Relaxed structures from a DFT study of CH3CH2CHC adsorbed on Al/Cu-terminated η2-CuAl(001) (axes b < c < a)

They can include metastable forms and reference structures, such as a clean host or a free molecule. Learned potentials proposed many of the starting structures, and made any amorphous part.

A slab (Al60C4Cu55H6), relaxed in rev-vdW-DF2 with the first 80 atoms held:
125
Lattice="11.861 0 0 -5.7262 10.3872 0 0 0 30" pbc="T T F"
Al 3.222 1.439 6
Cu 5.719 1.651 6.026
Al -0.295 3.516 6
Cu 2.202 3.728 6.026
Al 8.048 5.594 6
Cu -1.315 5.806 6.026
Al 4.531 7.671 6
Cu 7.028 7.883 6.026
Al 1.013 9.749 6
Cu 3.511 9.961 6.026
Al 8.217 1.863 6.053
Al 4.699 3.94 6.053
Al 1.182 6.018 6.053
Al -2.335 8.095 6.053
Al 6.008 10.173 6.053
Cu 1.074 1.818 7.314
Cu 9.417 3.895 7.314
Cu 5.9 5.973 7.314
Cu 2.382 8.05 7.314
Cu -1.135 10.128 7.314
Cu 10.333 1.429 7.399
Cu 6.815 3.507 7.399
Cu 3.298 5.584 7.399
Cu -0.219 7.662 7.399
Cu -3.737 9.739 7.399
Al 5.745 1.694 8.638
Al 2.228 3.772 8.638
Al -1.29 5.849 8.638
Al 7.054 7.926 8.638
Al 3.536 10.004 8.638
Al 2.954 0.985 8.86
Al -0.563 3.063 8.86
Al 7.78 5.14 8.86
Al 4.263 7.217 8.86
Al 0.745 9.295 8.86
Al 0.163 0.276 9.083
Al 8.507 2.353 9.083
Al 4.989 4.431 9.083
Al 1.472 6.508 9.083
Al -2.046 8.586 9.083
Cu 7.436 0.541 10.321
Cu 3.919 2.618 10.321
Cu 0.401 4.696 10.321
Cu -3.116 6.773 10.321
Cu 5.227 8.851 10.321
Cu 4.834 0.152 10.406
Cu 1.317 2.229 10.406
Cu -2.201 4.307 10.406
Cu 6.143 6.384 10.406
Cu 2.625 8.462 10.406
Al 9.552 0.107 11.668
Cu 0.189 0.319 11.694
Al 2.686 0.531 11.72
Al 6.035 2.185 11.668
Cu 8.532 2.397 11.694
Al -0.832 2.608 11.72
Al 2.517 4.262 11.668
Cu 5.015 4.474 11.694
Al 7.512 4.686 11.72
Al -1 6.34 11.668
Cu 1.497 6.551 11.694
Al 3.995 6.763 11.72
Al -4.518 8.417 11.668
Cu -2.02 8.629 11.694
Al 0.477 8.841 11.72
Cu 7.404 0.486 12.982
Cu 3.886 2.564 12.982
Cu 0.369 4.641 12.982
Cu -3.148 6.718 12.982
Cu 5.195 8.796 12.982
Cu 4.802 0.097 13.067
Cu 1.284 2.175 13.067
Cu -2.233 4.252 13.067
Cu 6.111 6.33 13.067
Cu 2.593 8.407 13.067
Al 0.214 0.362 14.305
Al 8.557 2.44 14.305
Al 5.04 4.517 14.305
Al 1.523 6.595 14.305
Al -1.995 8.672 14.305
Al 5.772 1.751 14.542
Al 2.255 3.842 14.53
Al -1.25 5.914 14.523
Al 7.089 7.995 14.53
Al 3.592 10.069 14.517
Al -0.532 3.107 14.75
Al 2.996 1.025 14.753
Al 7.814 5.2 14.768
Al 4.287 7.274 14.758
Al 0.78 9.356 14.8
Cu -0.308 7.525 16.046
Cu 7.685 0.973 16.137
Cu 10.243 1.299 16.066
Cu 6.733 3.388 16.079
Cu 3.207 5.457 16.07
Cu -3.84 9.621 16.059
Cu 4.144 3.064 16.154
Cu 0.645 5.137 16.17
Cu -2.88 7.197 16.18
Cu 5.476 9.287 16.175
Al 8.929 3.078 17.12
Al 5.392 5.15 17.143
Al 0.545 0.979 17.168
Cu 2.976 1.183 17.243
Al 1.87 7.204 17.159
Al -1.734 9.195 17.163
Cu -0.474 3.224 17.264
Al 1.994 3.432 17.347
Cu 7.862 5.302 17.286
Al -1.514 5.485 17.323
Cu 4.338 7.38 17.269
Al 6.814 7.552 17.322
Cu 0.879 9.425 17.339
Al 3.323 9.648 17.326
Al 5.59 1.55 17.368
C -0.674 10.351 18.404
H 7.491 1.58 19.452
C -0.131 9.792 19.547
H -0.412 8.765 19.834
H 5.962 2.18 20.159
C 6.832 1.526 20.335
C 6.41 0.092 20.615
H 1.57 9.856 20.834
H 7.392 1.944 21.184
H 5.809 0.056 21.545

A slab (Al60C4Cu55H6), relaxed in rev-vdW-DF2 with the first 80 atoms held:
125
Lattice="11.861 0 0 -5.7262 10.3872 0 0 0 30" pbc="T T F"
Al 3.222 1.439 6
Cu 5.719 1.651 6.026
Al -0.295 3.516 6
Cu 2.202 3.728 6.026
Al 8.048 5.594 6
Cu -1.315 5.806 6.026
Al 4.531 7.671 6
Cu 7.028 7.883 6.026
Al 1.013 9.749 6
Cu 3.511 9.961 6.026
Al 8.217 1.863 6.053
Al 4.699 3.94 6.053
Al 1.182 6.018 6.053
Al -2.335 8.095 6.053
Al 6.008 10.173 6.053
Cu 1.074 1.818 7.314
Cu 9.417 3.895 7.314
Cu 5.9 5.973 7.314
Cu 2.382 8.05 7.314
Cu -1.135 10.128 7.314
Cu 10.333 1.429 7.399
Cu 6.815 3.507 7.399
Cu 3.298 5.584 7.399
Cu -0.219 7.662 7.399
Cu -3.737 9.739 7.399
Al 5.745 1.694 8.638
Al 2.228 3.772 8.638
Al -1.29 5.849 8.638
Al 7.054 7.926 8.638
Al 3.536 10.004 8.638
Al 2.954 0.985 8.86
Al -0.563 3.063 8.86
Al 7.78 5.14 8.86
Al 4.263 7.217 8.86
Al 0.745 9.295 8.86
Al 0.163 0.276 9.083
Al 8.507 2.353 9.083
Al 4.989 4.431 9.083
Al 1.472 6.508 9.083
Al -2.046 8.586 9.083
Cu 7.436 0.541 10.321
Cu 3.919 2.618 10.321
Cu 0.401 4.696 10.321
Cu -3.116 6.773 10.321
Cu 5.227 8.851 10.321
Cu 4.834 0.152 10.406
Cu 1.317 2.229 10.406
Cu -2.201 4.307 10.406
Cu 6.143 6.384 10.406
Cu 2.625 8.462 10.406
Al 9.552 0.107 11.668
Cu 0.189 0.319 11.694
Al 2.686 0.531 11.72
Al 6.035 2.185 11.668
Cu 8.532 2.397 11.694
Al -0.832 2.608 11.72
Al 2.517 4.262 11.668
Cu 5.015 4.474 11.694
Al 7.512 4.686 11.72
Al -1 6.34 11.668
Cu 1.497 6.551 11.694
Al 3.995 6.763 11.72
Al -4.518 8.417 11.668
Cu -2.02 8.629 11.694
Al 0.477 8.841 11.72
Cu 7.404 0.486 12.982
Cu 3.886 2.564 12.982
Cu 0.369 4.641 12.982
Cu -3.148 6.718 12.982
Cu 5.195 8.796 12.982
Cu 4.802 0.097 13.067
Cu 1.284 2.175 13.067
Cu -2.233 4.252 13.067
Cu 6.111 6.33 13.067
Cu 2.593 8.407 13.067
Al 0.214 0.362 14.305
Al 8.557 2.44 14.305
Al 5.04 4.517 14.305
Al 1.523 6.595 14.305
Al -1.995 8.672 14.305
Al 5.803 1.759 14.517
Al 2.261 3.834 14.531
Al -1.266 5.919 14.53
Al 7.097 7.992 14.52
Al 3.568 10.073 14.527
Al 7.81 5.185 14.75
Al 2.981 1.051 14.802
Al -0.517 3.1 14.758
Al 4.297 7.274 14.767
Al 0.769 9.35 14.757
Cu -3.835 9.606 16.05
Cu 10.229 1.308 16.056
Cu 4.176 3.049 16.134
Cu 6.726 3.376 16.066
Cu 0.622 5.137 16.146
Cu 3.214 5.462 16.079
Cu -0.311 7.53 16.07
Cu 7.683 0.977 16.18
Cu -2.875 7.215 16.174
Cu 5.454 9.259 16.161
Al 5.399 5.134 17.148
Al 1.873 7.225 17.144
Al -1.645 9.287 17.138
Al 0.422 0.829 17.235
Al 8.892 3.053 17.166
Cu 3.082 1.112 17.335
Al 5.525 1.332 17.33
Cu -0.537 3.25 17.253
Al 2.062 3.585 17.316
Cu 7.866 5.297 17.264
Al -1.525 5.502 17.345
Cu 4.342 7.37 17.287
Al 6.822 7.553 17.315
Cu 0.822 9.455 17.267
Al 3.299 9.627 17.321
C 1.518 2.014 18.39
C 2.225 1.537 19.487
H -4.457 10.012 19.648
H 2.998 2.166 19.961
H -2.001 9.57 20.083
C 1.869 0.309 20.28
C -2.658 9.959 20.877
H 1.195 0.625 21.101
H 3.675 0.243 21.504
H -2.982 9.113 21.499

A slab (Al60C4Cu55H6), relaxed in rev-vdW-DF2 with the first 80 atoms held:
125
Lattice="11.861 0 0 -5.7262 10.3872 0 0 0 30" pbc="T T F"
Al 3.222 1.439 6
Cu 5.719 1.651 6.026
Al -0.295 3.516 6
Cu 2.202 3.728 6.026
Al 8.048 5.594 6
Cu -1.315 5.806 6.026
Al 4.531 7.671 6
Cu 7.028 7.883 6.026
Al 1.013 9.749 6
Cu 3.511 9.961 6.026
Al 8.217 1.863 6.053
Al 4.699 3.94 6.053
Al 1.182 6.018 6.053
Al -2.335 8.095 6.053
Al 6.008 10.173 6.053
Cu 1.074 1.818 7.314
Cu 9.417 3.895 7.314
Cu 5.9 5.973 7.314
Cu 2.382 8.05 7.314
Cu -1.135 10.128 7.314
Cu 10.333 1.429 7.399
Cu 6.815 3.507 7.399
Cu 3.298 5.584 7.399
Cu -0.219 7.662 7.399
Cu -3.737 9.739 7.399
Al 5.745 1.694 8.638
Al 2.228 3.772 8.638
Al -1.29 5.849 8.638
Al 7.054 7.926 8.638
Al 3.536 10.004 8.638
Al 2.954 0.985 8.86
Al -0.563 3.063 8.86
Al 7.78 5.14 8.86
Al 4.263 7.217 8.86
Al 0.745 9.295 8.86
Al 0.163 0.276 9.083
Al 8.507 2.353 9.083
Al 4.989 4.431 9.083
Al 1.472 6.508 9.083
Al -2.046 8.586 9.083
Cu 7.436 0.541 10.321
Cu 3.919 2.618 10.321
Cu 0.401 4.696 10.321
Cu -3.116 6.773 10.321
Cu 5.227 8.851 10.321
Cu 4.834 0.152 10.406
Cu 1.317 2.229 10.406
Cu -2.201 4.307 10.406
Cu 6.143 6.384 10.406
Cu 2.625 8.462 10.406
Al 9.552 0.107 11.668
Cu 0.189 0.319 11.694
Al 2.686 0.531 11.72
Al 6.035 2.185 11.668
Cu 8.532 2.397 11.694
Al -0.832 2.608 11.72
Al 2.517 4.262 11.668
Cu 5.015 4.474 11.694
Al 7.512 4.686 11.72
Al -1 6.34 11.668
Cu 1.497 6.551 11.694
Al 3.995 6.763 11.72
Al -4.518 8.417 11.668
Cu -2.02 8.629 11.694
Al 0.477 8.841 11.72
Cu 7.404 0.486 12.982
Cu 3.886 2.564 12.982
Cu 0.369 4.641 12.982
Cu -3.148 6.718 12.982
Cu 5.195 8.796 12.982
Cu 4.802 0.097 13.067
Cu 1.284 2.175 13.067
Cu -2.233 4.252 13.067
Cu 6.111 6.33 13.067
Cu 2.593 8.407 13.067
Al 0.214 0.362 14.305
Al 8.557 2.44 14.305
Al 5.04 4.517 14.305
Al 1.523 6.595 14.305
Al -1.995 8.672 14.305
Al 5.769 1.767 14.527
Al 2.27 3.837 14.52
Al -1.256 5.917 14.528
Al 7.112 7.995 14.511
Al 3.567 10.063 14.535
Al 2.984 1.029 14.75
Al -0.529 3.12 14.767
Al 7.803 5.196 14.756
Al 4.294 7.28 14.803
Al 0.789 9.334 14.757
Cu 3.206 5.446 16.046
Cu 7.654 0.985 16.14
Cu 10.251 1.31 16.075
Cu 6.721 3.378 16.07
Cu -0.32 7.54 16.058
Cu 5.479 9.281 16.139
Cu -3.827 9.607 16.066
Cu 4.159 3.057 16.173
Cu 0.631 5.107 16.171
Cu -2.867 7.206 16.176
Al 8.905 3.065 17.144
Al 0.572 0.975 17.151
Al 5.382 5.122 17.165
Al 1.755 7.075 17.207
Al -1.659 9.283 17.168
Cu 3.039 1.139 17.264
Al 5.509 1.345 17.343
Cu -0.484 3.214 17.286
Al 1.996 3.395 17.316
Cu 7.855 5.297 17.267
Al -1.531 5.468 17.32
Cu 4.389 7.34 17.341
Al 6.832 7.557 17.308
Cu 0.775 9.482 17.252
Al 3.374 9.85 17.337
C 2.825 8.262 18.382
C 3.51 7.802 19.5
H 4.797 9.489 19.793
H 3.275 6.809 19.919
H 6.224 7.455 20.296
C 4.397 8.639 20.38
C 5.532 7.865 21.048
H 3.758 9.091 21.165
H 5.142 7.018 21.633
H 6.106 8.509 21.729

A slab (Al60C4Cu55H6), relaxed in rev-vdW-DF2 with the first 80 atoms held:
125
Lattice="11.861 0 0 -5.7262 10.3872 0 0 0 30" pbc="T T F"
Al 3.222 1.439 6
Cu 5.719 1.651 6.026
Al -0.295 3.516 6
Cu 2.202 3.728 6.026
Al 8.048 5.594 6
Cu -1.315 5.806 6.026
Al 4.531 7.671 6
Cu 7.028 7.883 6.026
Al 1.013 9.749 6
Cu 3.511 9.961 6.026
Al 8.217 1.863 6.053
Al 4.699 3.94 6.053
Al 1.182 6.018 6.053
Al -2.335 8.095 6.053
Al 6.008 10.173 6.053
Cu 1.074 1.818 7.314
Cu 9.417 3.895 7.314
Cu 5.9 5.973 7.314
Cu 2.382 8.05 7.314
Cu -1.135 10.128 7.314
Cu 10.333 1.429 7.399
Cu 6.815 3.507 7.399
Cu 3.298 5.584 7.399
Cu -0.219 7.662 7.399
Cu -3.737 9.739 7.399
Al 5.745 1.694 8.638
Al 2.228 3.772 8.638
Al -1.29 5.849 8.638
Al 7.054 7.926 8.638
Al 3.536 10.004 8.638
Al 2.954 0.985 8.86
Al -0.563 3.063 8.86
Al 7.78 5.14 8.86
Al 4.263 7.217 8.86
Al 0.745 9.295 8.86
Al 0.163 0.276 9.083
Al 8.507 2.353 9.083
Al 4.989 4.431 9.083
Al 1.472 6.508 9.083
Al -2.046 8.586 9.083
Cu 7.436 0.541 10.321
Cu 3.919 2.618 10.321
Cu 0.401 4.696 10.321
Cu -3.116 6.773 10.321
Cu 5.227 8.851 10.321
Cu 4.834 0.152 10.406
Cu 1.317 2.229 10.406
Cu -2.201 4.307 10.406
Cu 6.143 6.384 10.406
Cu 2.625 8.462 10.406
Al 9.552 0.107 11.668
Cu 0.189 0.319 11.694
Al 2.686 0.531 11.72
Al 6.035 2.185 11.668
Cu 8.532 2.397 11.694
Al -0.832 2.608 11.72
Al 2.517 4.262 11.668
Cu 5.015 4.474 11.694
Al 7.512 4.686 11.72
Al -1 6.34 11.668
Cu 1.497 6.551 11.694
Al 3.995 6.763 11.72
Al -4.518 8.417 11.668
Cu -2.02 8.629 11.694
Al 0.477 8.841 11.72
Cu 7.404 0.486 12.982
Cu 3.886 2.564 12.982
Cu 0.369 4.641 12.982
Cu -3.148 6.718 12.982
Cu 5.195 8.796 12.982
Cu 4.802 0.097 13.067
Cu 1.284 2.175 13.067
Cu -2.233 4.252 13.067
Cu 6.111 6.33 13.067
Cu 2.593 8.407 13.067
Al 0.214 0.362 14.305
Al 8.557 2.44 14.305
Al 5.04 4.517 14.305
Al 1.523 6.595 14.305
Al -1.995 8.672 14.305
Al 5.802 1.759 14.517
Al 2.26 3.833 14.532
Al -1.266 5.919 14.53
Al 7.096 7.992 14.52
Al 3.567 10.073 14.527
Al 7.809 5.185 14.749
Al 2.981 1.051 14.802
Al -0.517 3.1 14.759
Al 4.297 7.273 14.767
Al 0.769 9.35 14.757
Cu -3.835 9.606 16.049
Cu 10.227 1.309 16.054
Cu 4.175 3.048 16.136
Cu 6.725 3.376 16.067
Cu 0.623 5.137 16.147
Cu 3.214 5.462 16.079
Cu -0.311 7.53 16.07
Cu 7.681 0.977 16.181
Cu -2.875 7.214 16.174
Cu 5.453 9.258 16.159
Al 5.398 5.133 17.149
Al 1.873 7.225 17.144
Al -1.646 9.287 17.137
Al 0.42 0.83 17.227
Al 8.892 3.053 17.167
Cu 3.078 1.112 17.337
Al 5.523 1.332 17.331
Cu -0.536 3.249 17.255
Al 2.064 3.587 17.319
Cu 7.866 5.297 17.264
Al -1.525 5.501 17.345
Cu 4.342 7.37 17.287
Al 6.821 7.552 17.314
Cu 0.822 9.455 17.268
Al 3.298 9.627 17.32
C 1.51 2.016 18.386
C 2.204 1.528 19.488
H -4.515 10.021 19.633
H 2.978 2.146 19.972
H -2.072 9.517 20.051
C 1.827 0.299 20.27
C -2.714 9.918 20.853
H 1.163 0.619 21.098
H 3.64 0.182 21.48
H -3.053 9.075 21.472

A slab (Al60C4Cu55H6), relaxed in rev-vdW-DF2 with the first 80 atoms held:
125
Lattice="11.861 0 0 -5.7262 10.3872 0 0 0 30" pbc="T T F"
Al 3.222 1.439 6
Cu 5.719 1.651 6.026
Al -0.295 3.516 6
Cu 2.202 3.728 6.026
Al 8.048 5.594 6
Cu -1.315 5.806 6.026
Al 4.531 7.671 6
Cu 7.028 7.883 6.026
Al 1.013 9.749 6
Cu 3.511 9.961 6.026
Al 8.217 1.863 6.053
Al 4.699 3.94 6.053
Al 1.182 6.018 6.053
Al -2.335 8.095 6.053
Al 6.008 10.173 6.053
Cu 1.074 1.818 7.314
Cu 9.417 3.895 7.314
Cu 5.9 5.973 7.314
Cu 2.382 8.05 7.314
Cu -1.135 10.128 7.314
Cu 10.333 1.429 7.399
Cu 6.815 3.507 7.399
Cu 3.298 5.584 7.399
Cu -0.219 7.662 7.399
Cu -3.737 9.739 7.399
Al 5.745 1.694 8.638
Al 2.228 3.772 8.638
Al -1.29 5.849 8.638
Al 7.054 7.926 8.638
Al 3.536 10.004 8.638
Al 2.954 0.985 8.86
Al -0.563 3.063 8.86
Al 7.78 5.14 8.86
Al 4.263 7.217 8.86
Al 0.745 9.295 8.86
Al 0.163 0.276 9.083
Al 8.507 2.353 9.083
Al 4.989 4.431 9.083
Al 1.472 6.508 9.083
Al -2.046 8.586 9.083
Cu 7.436 0.541 10.321
Cu 3.919 2.618 10.321
Cu 0.401 4.696 10.321
Cu -3.116 6.773 10.321
Cu 5.227 8.851 10.321
Cu 4.834 0.152 10.406
Cu 1.317 2.229 10.406
Cu -2.201 4.307 10.406
Cu 6.143 6.384 10.406
Cu 2.625 8.462 10.406
Al 9.552 0.107 11.668
Cu 0.189 0.319 11.694
Al 2.686 0.531 11.72
Al 6.035 2.185 11.668
Cu 8.532 2.397 11.694
Al -0.832 2.608 11.72
Al 2.517 4.262 11.668
Cu 5.015 4.474 11.694
Al 7.512 4.686 11.72
Al -1 6.34 11.668
Cu 1.497 6.551 11.694
Al 3.995 6.763 11.72
Al -4.518 8.417 11.668
Cu -2.02 8.629 11.694
Al 0.477 8.841 11.72
Cu 7.404 0.486 12.982
Cu 3.886 2.564 12.982
Cu 0.369 4.641 12.982
Cu -3.148 6.718 12.982
Cu 5.195 8.796 12.982
Cu 4.802 0.097 13.067
Cu 1.284 2.175 13.067
Cu -2.233 4.252 13.067
Cu 6.111 6.33 13.067
Cu 2.593 8.407 13.067
Al 0.214 0.362 14.305
Al 8.557 2.44 14.305
Al 5.04 4.517 14.305
Al 1.523 6.595 14.305
Al -1.995 8.672 14.305
Al 5.764 1.76 14.524
Al 2.292 3.841 14.515
Al 7.084 8.015 14.517
Al 3.586 10.054 14.524
Al -1.287 5.856 14.604
Al 0.77 9.337 14.743
Al 2.979 1.033 14.759
Al -0.513 3.094 14.763
Al 7.784 5.199 14.761
Al 4.292 7.263 14.758
Cu 6.753 3.336 16.049
Cu 7.651 0.903 16.081
Cu 10.21 1.295 16.055
Cu 0.656 5.136 16.124
Cu 3.236 5.434 16.095
Cu -2.852 7.207 16.126
Cu -0.289 7.542 16.072
Cu -3.836 9.609 16.096
Cu 4.168 3.057 16.185
Cu 5.493 9.28 16.187
Al 0.524 1.06 17.109
Al 5.502 5.12 17.118
Al 1.92 7.218 17.136
Al -1.638 9.323 17.136
Cu -0.67 3.327 17.244
Cu 8.059 5.172 17.244
Cu 3 1.171 17.268
Al 5.518 1.327 17.331
Al 1.927 3.41 17.297
Cu 4.405 7.345 17.267
Al 6.883 7.485 17.301
Cu 0.832 9.441 17.269
Al 3.325 9.625 17.327
Al 8.648 2.605 17.536
Al -1.333 5.77 17.527
C -2.256 4.242 18.305
C 9.12 3.405 19.4
H -0.936 2.292 19.747
H 8.199 3.742 19.905
C 10.068 2.678 20.332
H 9.033 0.764 20.42
H -1.362 3.413 21.042
C 9.405 1.541 21.108
H 8.544 1.906 21.688
H 10.109 1.069 21.808
